Crystal; System; Method; Remark; Preferred charge state for a Fermi level at the valence band top of amorphous In2O3 [e]; Stable charge state with the Fermi level at the conduction band minimum of a-In2O3 [e]
near-interface O vacancy with added NH, for a-HfO2 on a-In2O3; depth in a-In2O3 = 2.4 Å, relative to interface 1; HSE06; "one site in one model; shallow levels aren't counted; the passivant doesn't stay bonded at the defect; includes a wider rearrangement of the stack; its depth differs with its charge"; 4; 0.00